DFT results

DFT (PBEsol) gives elpasolite (K2NaAlF6) a calculated energy gap of 7.00 eV.

DFT (PBEsol) gives Al3PAs2 (space group I-4m2) (+1.6% biaxial strain parallel to (110)) a minimum optical phonon frequency ω_min at the Γ point (imaginary modes negative) of 88.76 cm-1, an average lattice thermal conductivity at room temperature of 41.87 W m-1 K-1, a κ_L perpendicular to c at room temperature of 46.04 W m-1 K-1 and a directionally averaged lattice thermal conductivity at room temperature without isotope scattering of 41.87 W m-1 K-1.